Computed values

Within r2SCAN meta-GGA, the Ta–vacancy pair moving on the Cu sublattice in copper (Cu) (path: the lowest for long-range travel) is found to have a migration barrier of 0.75 eV.
Vacancy-mediated Na diffusion in iridium (Ir) (space group #225) (on Ir's site, paired with a vacancy of Ir) was studied in optB86b-vdW on r2SCAN geometries (remark: not checked against measurements), where its 3D migration barrier equals 2.42 eV, its maximum saddle-point energy of the dopant-moving jumps, with the lowest dopant–vacancy pair as zero equals 0.62 eV and its binding energy of the solute–vacancy pair (positive values mean binding) equals 0.01 eV.
Co diffusing interstitially in 4H-silicon carbide (path: the lowest for long-range travel within one plane, charge 0) was studied in r2SCAN meta-GGA (remark: not checked against measurements), where its migration barrier equals 1.86 eV and its migration volume (positive if pressure raises the barrier) equals 6.0 Å³.
The Zn–vacancy pair moving on the Co sublattice in fluorite-type cobalt disilicide (space group #225) (path: the lowest for long-range travel) was studied in RPBE (remark: not checked against measurements), where its migration barrier equals 2.64 eV, its migration volume (positive if pressure raises the barrier) equals 6.9 Å³, its biaxial strain sensitivity of the activation energy for migration, (001) plane, tension positive, signed minimum over orientations equals -104 meV/%, its dE_m/dε for in-plane biaxial strain, (001) plane (ε > 0 in tension, max. over orientations) equals -1 meV/%, its lowest (signed) strain coefficient of the migration energy among orientations, under uniaxial tension along [100] equals -51 meV/% and its upper limit over orientations of the slope of hopping barrier versus tensile strain, uniaxial loading along [100] equals 13 meV/%.
Within r2SCAN meta-GGA, the Rh monovacancy on the Al termination of CsCl-type RhAl(210) (ideal cut, lowest-energy termination) (remark: this method missed its lab check on pure metals' adatoms) is found to have an E$_{m}$ (∥ [001]) of 2.05 eV and an activation energy for diffusion along [001] (formation + migration), stoichiometric crystal at 300 °C of 2.98 eV.
Within RPBE on r2SCAN geometries, Si migration by the vacancy mechanism in Ti (space group P63/mmc) (on Ti's site, paired with a vacancy of Ti) (remark: not checked against measurements) is found to have a migration barrier within the (001) plane of 1.04 eV, an upper limit on the migration energy for diffusion in all three dimensions of 1.33 eV, a maximum saddle-point energy of the dopant-moving jumps, with the lowest dopant–vacancy pair as zero of 1.04 eV and a binding energy of the solute–vacancy pair (positive values mean binding) of 0.06 eV.
Within RPBE on r2SCAN geometries, Au migration by the vacancy mechanism in WSi2 (space group I4/mmm) (on Si's site, paired with a vacancy of Si) (remark: not checked against measurements; activation energies built on it missed their lab check) is found to have a migration barrier within the (001) plane of 0.62 eV, an upper limit on the migration energy for diffusion in all three dimensions of 1.51 eV and a maximum saddle-point energy of the dopant-moving jumps, with the lowest dopant–vacancy pair as zero of 0.45 eV.
Vacancy-mediated Ag diffusion in dititanium nitride (Ti$_{2}$N) (space group #136) (on Ti's site, paired with a vacancy of Ti) was studied in r2SCAN meta-GGA (remark: not checked against measurements; activation energies built on it missed their lab check), where its E$_{m}$ along [001] equals 2.51 eV, its upper limit on the migration energy for diffusion in all three dimensions equals 2.69 eV and its maximum saddle-point energy of the dopant-moving jumps, with the lowest dopant–vacancy pair as zero equals 0.66 eV.